With r2SCAN, we obtain for w-GaN:In with In at 16.7% of cation sites ((0001) film biaxially strained by +2%, one Ga40In8N48 SQS, P reversal in 48 f.u., lowest path found, path unconstrained) (remark: not checked against measurements) a switching barrier E_b of 101.6 meV per formula unit.

With PBEsol, we obtain for wurtzite AlN with Ga on 4.17% of the cation sites and Lu on 4.17% of the cation sites (stress-free, one quasi-random Al44Ga2Lu2N48 cell, uniform polarization reversal through the layered hexagonal structure) (remark: not checked against measurements) a switching barrier E_b of 196.5 meV per formula unit, an E_reversed − E_initial (dopants fixed in place) of 0.8 meV per formula unit and a P_sp (half the switching charge along c) of 130.9 μC cm⁻².

Calculations on polar orthorhombic ZrO2 (space group 29) with cation-site Lu at 6.25% and compensating O vacancies on 1.56% of the O sublattice ((111) film, -2% biaxial strain, Zr30Lu2O63 SQS cell, homogeneous polarization switching via the tetragonal phase) with r²SCAN+rVV10 (remark: not checked against measurements; probably an upper bound) yield a switching barrier E_b of 25.4 meV per formula unit.

Calculations on sulfur-substituted ZnO in the wurtzite structure at an anion-site concentration of 8.33% (Zn48O44S4 cell relaxed to zero stress, spatially uniform P reversal passing through the layered hexagonal configuration) with r2SCAN (remark: not checked against measurements) yield a switching barrier E_b of 159.9 meV per formula unit, an E_reversed − E_initial (dopants fixed in place) of 0.0 meV per formula unit and a P_sp (half the switching charge along c) of 82.7 μC cm⁻².

Calculations on wurtzite AlN with 16.7% Mg and 16.7% Zr on the cation sublattice (-2% biaxially strained (0001) film, disorder represented by a single Al32Mg8Zr8N48 SQS, concerted polarization flip through the flat-layered hexagonal structure) with r2SCAN (remark: not checked against measurements) yield a switching barrier E_b of 400.9 meV per formula unit, an E_reversed − E_initial (dopants fixed in place) of -5.3 meV per formula unit and a P_sp (half the switching charge along c) of 126.8 μC cm⁻².

Calculations on polar orthorhombic Hf0.5Zr0.5O2 (space group 29) with cation-site Y at 12.5% and compensating O vacancies on 3.12% of the O sublattice ((001) film, -2% biaxial strain, Hf14Zr14Y4O62 SQS cell, homogeneous polarization switching via Pbcm with O crossing the cation planes) with PBEsol (remark: not checked against measurements) yield a switching barrier E_b of 146.1 meV per formula unit, an E_reversed − E_initial (dopants fixed in place) of 20.8 meV per formula unit and a P_sp (half the switching charge along c) of 75.9 μC cm⁻².

Calculations on O-doped wurtzite AlN with O on 6.25% of anion sites and charge-compensating vacancies on 2.08% of cation sites ((0001) film at 0% biaxial strain, Al47N45O3 cell, uniform polarization reversal through the layered hexagonal structure) with r²SCAN+rVV10 (remark: not checked against measurements) yield a switching barrier E_b of 404.2 meV per formula unit and an E_reversed − E_initial (dopants fixed in place) of 0.0 meV per formula unit.

With r2SCAN, we obtain for wurtzite AlN with Mg on 25% of the cation sites and Ta on 12.5% of the cation sites ((0001) film at -3% biaxial strain, one quasi-random Al30Mg12Ta6N48 cell, uniform polarization reversal through the layered hexagonal structure) (remark: not checked against measurements) a switching barrier E_b of 460.8 meV per formula unit, an E_reversed − E_initial (dopants fixed in place) of -0.9 meV per formula unit and a P_sp (half the switching charge along c) of 138.0 μC cm⁻².

Calculations on polar orthorhombic Hf0.5Zr0.5O2 (space group 29) with cation-site Ba at 3.12% and compensating O vacancies on 1.56% of the O sublattice ((001) film, -2% biaxial strain, Zr16Hf15BaO63 SQS cell, homogeneous polarization switching via Pbcm with O crossing the cation planes) with LDA (remark: not checked against measurements) yield a switching barrier E_b of 123.4 meV per formula unit, an E_reversed − E_initial (dopants fixed in place) of 0.4 meV per formula unit and a P_sp (half the switching charge along c) of 63.2 μC cm⁻².

Calculations on wurtzite AlN with Ga on 8.33% of the cation sites and Lu on 8.33% of the cation sites (stress-free, one quasi-random Al40Ga4Lu4N48 cell, uniform polarization reversal through the layered hexagonal structure) with r²SCAN+rVV10 (remark: not checked against measurements) yield a switching barrier E_b of 235.4 meV per formula unit, an E_reversed − E_initial (dopants fixed in place) of 2.0 meV per formula unit and a P_sp (half the switching charge along c) of 129.3 μC cm⁻².

Calculations on polar orthorhombic HfO2 (space group 29) with cation-site Nd at 6.25% and compensating O vacancies on 1.56% of the O sublattice ((001) film, -2% biaxial strain, Hf30Nd2O63 SQS cell, homogeneous polarization switching via Pbcm with O crossing the cation planes) with HSE06 on r²SCAN+rVV10 geometries (remark: not checked against measurements) yield a switching barrier E_b of 161.3 meV per formula unit.

Calculations on wurtzite AlN with Mg on 16.7% of the cation sites and Ti on 16.7% of the cation sites ((0001) film at -1% biaxial strain, one quasi-random Al32Mg8Ti8N48 cell, uniform polarization reversal through the layered hexagonal structure) with r2SCAN (remark: not checked against measurements) yield a switching barrier E_b of 335.3 meV per formula unit, an E_reversed − E_initial (dopants fixed in place) of -0.9 meV per formula unit and a P_sp (half the switching charge along c) of 129.7 μC cm⁻².

With PBEsol, we obtain for polar orthorhombic HfO2 (space group 29) with cation-site In at 6.25% and compensating O vacancies on 1.56% of the O sublattice ((111) thin film, in-plane biaxial strain +2%, one Hf30In2O63 quasirandom supercell, homogeneous ferroelectric switching along the polar/spacer layer-exchange path) (remark: not checked against measurements; another path to the same state is lower) a switching barrier E_b of 66.1 meV per formula unit.

Calculations on wurtzite GaN with 8.33% Li and 16.7% Hf on the cation sublattice (zero external stress, single Ga36Hf8Li4N48 SQS cell, concerted ferroelectric switching via layered hexagonal geometry) with HSE06 on r²SCAN+rVV10 geometries (remark: not checked against measurements) yield a switching barrier E_b of 266.4 meV per formula unit.

Calculations on polar orthorhombic (Pca21) HfO2 with S on 3.12% of the anion sites (stress-free, Hf32O62S2 cell, uniform polarization reversal with the polar and spacer layers swapping roles) with r²SCAN+rVV10 (remark: not checked against measurements) yield a switching barrier E_b of 93.3 meV per formula unit, an E_reversed − E_initial (dopants fixed in place) of 40.6 meV per formula unit and a P_sp (half the switching charge along c) of 54.9 μC cm⁻².

With HSE06 on r²SCAN+rVV10 geometries, we obtain for wurtzite AlN with 8.33% Ca and 8.33% Zr on the cation sublattice (+3% biaxially strained (0001) film, disorder represented by a single Al40Ca4Zr4N48 SQS, concerted polarization flip through the flat-layered hexagonal structure) (remark: not checked against measurements) a switching barrier E_b of 179.5 meV per formula unit.